First-principles data

[HSE06] GaN, F_{N}-Cd_{Ga}, charge-state-specific ground-state geometry (remark: not checked against measurements): formation enthalpy change ΔH_f of the defect (q = +1, E_F = E_VBM) at -1.5% hydrostatic volumetric strain = 231 meV, formation enthalpy change ΔH_f of the defect (q = +1, E_F = E_VBM) at +1.5% hydrostatic volumetric strain = -228 meV, ΔE_form (-2% biaxial strain, (001) plane, q = +1, E_F at VBM) = 510 meV, ΔE_form (+2% biaxial strain, (001) plane, q = +1, E_F at VBM) = -404 meV, formation enthalpy change of the defect in charge state +1 with uniaxial loading along [100] to -1% strain, preferred orientation, Fermi energy at the valence-band edge = 119 meV, formation enthalpy change of the defect in charge state +1 with uniaxial loading along [100] to +1% strain, preferred orientation, Fermi energy at the valence-band edge = -69 meV
[HSE06] alpha-BeO, V_{Be}-V_{Be}, charge-state-specific ground-state geometry (remark: the spin is unsure; not checked against measurements): formation enthalpy change ΔH_f of the defect (q = -1, E_F = E_VBM) at -1.5% hydrostatic volumetric strain = 105 meV, formation enthalpy change ΔH_f of the defect (q = -1, E_F = E_VBM) at +1.5% hydrostatic volumetric strain = -122 meV, ΔE_form (-2% biaxial strain, (001) plane, q = -1, E_F at VBM) = 163 meV, ΔE_form (+2% biaxial strain, (001) plane, q = -1, E_F at VBM) = -433 meV, formation enthalpy change of the defect in charge state -1 with uniaxial loading along [100] to -1% strain, preferred orientation, Fermi energy at the valence-band edge = 36 meV, formation enthalpy change of the defect in charge state -1 with uniaxial loading along [100] to +1% strain, preferred orientation, Fermi energy at the valence-band edge = -80 meV
[HSE06] MgO, Ti_{Mg}-Ga_{Mg}, charge-state-specific ground-state geometry (remark: the supercell may bias an open shell's anisotropy; not checked against measurements): formation enthalpy change ΔH_f of the defect (q = -1, E_F = E_VBM) at -1.5% hydrostatic volumetric strain = 259 meV, formation enthalpy change ΔH_f of the defect (q = -1, E_F = E_VBM) at +1.5% hydrostatic volumetric strain = -254 meV, change in defect formation energy at -2% biaxial strain in the (001) plane, most favorable orientation, charge state -1, Fermi level at the VBM = 397 meV, change in defect formation energy at +2% biaxial strain in the (001) plane, most favorable orientation, charge state -1, Fermi level at the VBM = -507 meV, formation enthalpy change of the defect in charge state -1 with uniaxial loading along [110] to -1% strain, preferred orientation, Fermi energy at the valence-band edge = 22 meV, formation enthalpy change of the defect in charge state -1 with uniaxial loading along [110] to +1% strain, preferred orientation, Fermi energy at the valence-band edge = -188 meV
[HSE06] AlAs, Te_{As}-C_{As}, charge-state-specific ground-state geometry (remark: not checked against measurements): ΔE^f (q = 0, hydrostatic, ΔV/V_0 = -1.5%) = -138 meV, ΔE^f (q = 0, hydrostatic, ΔV/V_0 = +1.5%) = 132 meV, E_f(ε) − E_f(0) for charge state q = 0, biaxial strain ε = -2% in the (001) plane, most favorable orientation = -204 meV, E_f(ε) − E_f(0) for charge state q = 0, biaxial strain ε = +2% in the (001) plane, most favorable orientation = 164 meV, change in defect formation energy at -1% strain under uniaxial stress along [110] for charge state 0, most favorable orientation = -50 meV, change in defect formation energy at +1% strain under uniaxial stress along [110] for charge state 0, most favorable orientation = 33 meV